Simulation summary

## FeBC in #187
DFT (r2SCAN) results
DOS within ~0.2 eV of E_F: 0.211 states/eV per atom
Fermi velocity averaged over the Fermi surface: 4.460 10⁵ m/s
spin polarization near the Fermi level: -61.66 %
max. atomic spin moment m_s: 2.862 μ_B

## Au2TiCO in #38
DFT-PBEsol results
remark: doubtful
DOS within ~0.2 eV of E_F: 0.508 states/eV per atom

## rock-salt lanthanum monoselenide in #225
PBE+D3 results
DOS within ~0.2 eV of E_F: 0.516 states/eV per atom
Fermi velocity averaged over the Fermi surface: 8.302 10⁵ m/s

## B2 ruthenium monoaluminide, under biaxial strain of +1.2% in the (001) plane
DFT (LDA) results
DOS within ~0.2 eV of E_F: 0.795 states/eV per atom
Fermi velocity averaged over the Fermi surface: 5.551 10⁵ m/s

## ZrWS4 in P2/m
optB88-vdW results
DOS within ~0.2 eV of E_F: 0.594 states/eV per atom

## Pt2GeSi in P21/m
DFT-PBEsol results
DOS within ~0.2 eV of E_F: 0.245 states/eV per atom

## SbTaBi2I2 in P-6m2
PBE+D3(BJ) results
DOS within ~0.2 eV of E_F: 0.688 states/eV per atom

## SnP (tin monophosphide) in #225, keeping the SnAs lattice
revTPSS results
DOS within ~0.2 eV of E_F: 0.355 states/eV per atom
Fermi velocity averaged over the Fermi surface: 12.91 10⁵ m/s

## NaLuAl4 in #6, keeping the NaScAl4 lattice
PW91 results
DOS within ~0.2 eV of E_F: 0.431 states/eV per atom

## FeCoB2 in #31
DFT (LDA) results
DOS within ~0.2 eV of E_F: 0.701 states/eV per atom
spin polarization near the Fermi level: -64.44 %
max. atomic spin moment m_s: 0.966 μ_B

## KScCuO3 in Imm2
DFT-PBE results
DOS within ~0.2 eV of E_F: 0.177 states/eV per atom

## ordered GaP0.25Sb0.75 in #25, keeping the In4PSb3 lattice
DFT (LDA) results
remark: doubtful
DOS within ~0.2 eV of E_F: 0.046 states/eV per atom